First-principles data

Pt2TiScCa (No. 119), niobium on the scandium site, substituted fraction x = 1/5 / DFT (PBEsol) / energy of substitution 1.21 eV
(11-20) SnInCu6 surface (No. 187), film 13.6 angstroms in thickness / r²SCAN+D3(BJ) / vacuum work function 4.40 eV
Fe3Ti2Sc (No. 123), tungsten on the titanium site, substituted fraction x = 1/8 / DFT (r2SCAN) / average DOS within approximately ±0.4 eV of the Fermi level 0.329 states/eV per atom
ZrMo2Se4Te2 (Cm), sheet, 2 layers / rVV10 / average DOS within approximately ±0.2 eV of the Fermi level 0.515 states/eV per atom